Simulation summary

| Crystal | Symmetry | Case | Theory | Average O 1s core-electron binding energy (CEBE) in the core-hole approach [eV] | Range of O 1s core-level binding energies across sites [eV] |
|---|---|---|---|---|---|
| MgCdO2 | R-3m | element: O | r2SCAN, with a core hole | 527.90 | 0.00 |